Computed values

crystal & symmetry & system & theory & coherence (tunnelling) conductivity normalised to total κL at 300 K (BTE, MLIP force constants) [%] & MLIP-BTE ratio of four-phonon to total scattering for heat-conducting modes at T = 300 K [%] & cutoff MFP giving half of the total lattice thermal conductivity at 300 K by the BTE with a machine-learned force field [nm] & lattice contribution to the a-axis thermal conductivity at 300 K (MLFF + BTE) [W/m·K] & κL along b at 300 K (BTE, MLIP) [W/m·K] & c-axis lattice thermal conductivity at 300 K from the Boltzmann transport equation with a machine-learned potential [W/m·K] \\
\hline
CuPt2RhO6 & C2/m, monoclinic & temperature: 300 & Boltzmann equation in PET-MAD, on a structure that the potential relaxed and DFT didn't & 0.33 & 3.9 & 99.4 & 53.17 & 43.01 & 18.39 \\